Q: What does r2SCAN on r2SCAN+rVV10 geometries give for a surface Ti atom (bonded to 5 N, and to C of the adsorbate; 0.1 Å below the adsorbate-free surface's top heavy atom; one of 2 alike) beside intact adsorbed AlMe3 on bare TiN(100) (coverage 0.86 per nm²)?
A: The atoms-in-molecules (AIM) charge on Ti in the ground state is 1.82 e and the Bader charge of Ti with the core hole (hole charge included) is 1.44 e.

Task: estimate the r2SCAN on r2SCAN+rVV10 geometries result for a surface Ti atom (bonded to 5 O, and to Cl of the adsorbate; 0.8 Å below the adsorbate-free surface's top heavy atom) beside the adsorbed product of the step MoO2Cl2 → MoO2Cl* + Cl* on clean (101)-oriented anatase-type TiO2 surface (adsorbed at an areal density of 0.86/nm²) (remark: the product may have lower forms).
Answer: atoms-in-molecules (AIM) charge on Ti in the ground state 2.27 e and Bader charge of Ti with the core hole (hole charge included) 2.06 e

Task: estimate the r2SCAN on r2SCAN+rVV10 geometries result for a surface Ti atom (bonded to 5 Si, and to Cl of the adsorbate; 0.1 Å above the adsorbate-free surface's top heavy atom) beside reacted HCl (split into Cl (on Ti) and H (on Si and Ti)) on clean C54-TiSi2(001) (adsorbed at an areal density of 0.64/nm²) (remark: the thin slab distorts; the surface is metastable, as it has a lower form; includes a rearrangement of the slab; other products may be lower).
Answer: atoms-in-molecules (AIM) charge on Ti in the ground state 1.28 e and Bader charge of Ti with the core hole (hole charge included) 0.86 e

Q: What does r2SCAN+rVV10 give for one titanium atom on free-standing monolayer 1H-WS2 with oxygen in place of one sulfur of the upper face (adsorption site on approach from below)?
A: The q_Bader(Ti) is 1.10 e, the Hirshfeld magnetic moment of Ti is 2.26 μ_B, the total magnetic moment is 4 μ_B, the minimum Ti–S distance is 2.36 Å and the minimum Ti–W distance is 3.02 Å.

Q: What does DFT-r2SCAN give for Ti_Si at the ESF on the (111) plane in SiC in F-43m, No. 216 (in the q = 0 charge state)?
A: The Bader charge on Ti at the site closest to the fault plane is 1.84 e, the dNN(Ti), site closest to fault plane is 2.002 Å, the Bader charge of Ti far from the fault is 1.82 e, the dNN(Ti) far from the fault is 1.999 Å and the V_rel (far from the fault) is 5.3 Å^3.

Task: estimate the DFT-r2SCAN result for a Ti atom (bonded to 5 N at 1.91 to 2.09 Å; 2.1 Å from the defect's centre; 0.4 Å into the electrode from the electrode's outer plane) at an O vacancy (1.6 Å into the monoclinic HfO2(010) from the electrode's outer plane) in a stack of monoclinic HfO2(010) between TiN(001) electrodes with 7.5 more O per nm² (remark: one small model of the interface; a lower structure may be missing).
Answer: titanium net charge from Bader partitioning of the ground-state density 1.90 e